At the DFT (r2SCAN) level, MoFe4Pt (F-43m) shows an interband imaginary permittivity ε″ at 0.5 eV of 45, an interband imaginary permittivity ε″ at 0.75 eV of 54, an interband imaginary permittivity ε″ at 1 eV of 64, an interband imaginary permittivity ε″ at 1.25 eV of 45, an interband imaginary permittivity ε″ at 1.5 eV of 33 and an interband imaginary permittivity ε″ at 2 eV of 30.

At the DFT (r2SCAN) level, rhombohedral Ti5C4O (R-3m) shows an interband imaginary permittivity ε″ at 0.5 eV of 37, an interband imaginary permittivity ε″ at 0.75 eV of 17, an interband imaginary permittivity ε″ at 1 eV of 13, an interband imaginary permittivity ε″ at 1.25 eV of 11, an interband imaginary permittivity ε″ at 1.5 eV of 7.9 and an interband imaginary permittivity ε″ at 2 eV of 10.